{"formula": "a-SiO₂ (4.1 OH/nm²)", "case": "reaction [C11H19O2]* + Ru(tmm)(CO)3 → [C11H19O2]Ru(tmm)(CO)2* + CO (Ru(tmm)(CO)3 = tricarbonyl(trimethylenemethane)ruthenium) at a full inhibitor layer of 2,2,6,6-tetramethyl-3,5-heptanedione (enol) (bound by Hthd + OH* → C11H19O2* + H2O; 1.4 per nm²), less one molecule per cell,, 1.45 nm² cell, gas at 10 Pa", "xc": "transition-state theory on r2SCAN+rVV10", "remark": "not checked against measurements; from a constrained structure, not a true saddle; one patch of a glass that a learned potential made; the slab has a lower form; with estimated vibrations", "log10 of the prefactor of the reaction from the adsorbed state in s⁻¹ (250 °C)": 12.1, "log10 of the rate constant of the reaction from the adsorbed state in s⁻¹ (250 °C)": -28.1}
{"formula": "hydroxylated (1̄11) surface of monoclinic ZrO₂, with 4.5 bridging OH groups per nm²", "case": "reaction [C5H13O2Si]* + HfCl4 → Cl* + [C5H13O2Si]HfCl3* at a full inhibitor layer of trimethoxy(propyl)silane (bound by Si(nPr)(OMe)3 + H* → SiC5H13O2* + CH4O; 2.3 per nm²), less one molecule per cell,, 1.33 nm² cell, gas at 10 Pa", "xc": "transition-state theory on r2SCAN+rVV10", "remark": "not checked against measurements; with estimated vibrations", "log10 of the prefactor of the reaction from the adsorbed state in s⁻¹ (250 °C)": 13.1, "log10 of the rate constant of the reaction from the adsorbed state in s⁻¹ (250 °C)": -18.4}
{"formula": "bare Ru(0001)", "case": "reaction [C6H17N2Si]* + Ru(chd)(CO)3 → [C6H17N2Si]Ru(chd)(CO)2* + CO (Ru(chd)(CO)3 = tricarbonyl(1,3-cyclohexadiene)ruthenium) at a full inhibitor layer of bis(dimethylamino)dimethylsilane (bound by SiMe2(NMe2)2 → SiC6H17N2* + ½ H2; 1.9 per nm²), 1.57 nm² cell, gas at 10 Pa", "xc": "transition-state theory on r2SCAN+rVV10", "remark": "not checked against measurements; a spectator ligand has slipped on or left its metal; from a constrained structure, not a true saddle; the true top may be higher; with estimated vibrations", "log10 of the prefactor of the reaction from the adsorbed state in s⁻¹ (250 °C)": 10.2, "log10 of the rate constant of the reaction from the adsorbed state in s⁻¹ (250 °C)": -8.4}
{"formula": "pristine Mo(110)", "case": "reaction [C5H14NSi]* + HfCl4 → Cl* + [C5H14NSi]HfCl3* at a full inhibitor layer of (dimethylamino)trimethylsilane (bound by SiMe3(NMe2) → SiC5H14N* + ½ H2; 2.0 per nm²), 1.54 nm² cell, gas at 10 Pa", "xc": "transition-state theory on r2SCAN+rVV10", "remark": "not checked against measurements; with estimated vibrations", "log10 of the prefactor of the reaction from the adsorbed state in s⁻¹ (250 °C)": 12.5, "log10 of the rate constant of the reaction from the adsorbed state in s⁻¹ (250 °C)": 4.6}
{"formula": "a-Al₂O₃ (7.2 OH/nm²)", "case": "reaction Si(nPr)Cl3 → SiC3H7Cl2* + Cl* (Si(nPr)Cl3 = trichloro(propyl)silane), 1.11 nm² cell, gas at 10 Pa", "xc": "transition-state theory on r2SCAN+rVV10", "remark": "this method missed its lab check on sticking probabilities; includes a surface proton's move; one patch of a glass that a learned potential made; the slab has a lower form; with estimated vibrations", "log10 of the prefactor of the reaction from the adsorbed state in s⁻¹ (250 °C)": 12.5, "log10 of the rate constant of the reaction from the adsorbed state in s⁻¹ (250 °C)": 7.8}
{"formula": "pristine Cu(111)", "case": "reaction HfCp(NMe2)3 → Hf(C5H5)(NMe2)2* + NMe2* (HfCp(NMe2)3 = (cyclopentadienyl)tris(dimethylamido)hafnium) at a full inhibitor layer of HCOOH (bound by HCOOH → CHO2* + ½ H2; 6.7 per nm²), less one molecule per cell,, 1.48 nm² cell, gas at 10 Pa", "xc": "transition-state theory on r2SCAN+rVV10", "remark": "not checked against measurements; the inhibitors move aside, over an unknown barrier; with estimated vibrations", "log10 of the prefactor of the reaction from the adsorbed state in s⁻¹ (250 °C)": 10.2, "log10 of the rate constant of the reaction from the adsorbed state in s⁻¹ (250 °C)": 3.8}
{"formula": "bare W(110)", "case": "reaction [C6H5N]H* + Mo(NMe2)4 → [C6H5N]Mo(NMe2)3* + HNMe2 (Mo(NMe2)4 = tetrakis(dimethylamido)molybdenum) at a full inhibitor layer of aniline (bound by aniline → C6H6N* + ½ H2; 2.0 per nm²), 1.48 nm² cell, gas at 10 Pa", "xc": "transition-state theory on r2SCAN+rVV10", "remark": "not checked against measurements; with estimated vibrations", "log10 of the prefactor of the reaction from the adsorbed state in s⁻¹ (250 °C)": 8.6, "log10 of the rate constant of the reaction from the adsorbed state in s⁻¹ (250 °C)": 0.4}
{"formula": "a-Ta₂O₅ (4.7 OH/nm²)", "case": "reaction O-H* + MoO2Cl2 → O-MoOCl2(OH)* at a full inhibitor layer of bis(dimethylamino)dimethylsilane (bound by SiMe2(NMe2)2 + H* → SiC4H12N* + C2H7N; 3.1 per nm²), less one molecule per cell,, 1.27 nm² cell, gas at 10 Pa", "xc": "transition-state theory on r2SCAN+rVV10", "remark": "not checked against measurements; one patch of a glass that a learned potential made; other bonds change too; the slab has a lower form; with estimated vibrations", "log10 of the prefactor of the reaction from the adsorbed state in s⁻¹ (400 °C)": 10.8, "log10 of the rate constant of the reaction from the adsorbed state in s⁻¹ (400 °C)": 8.0}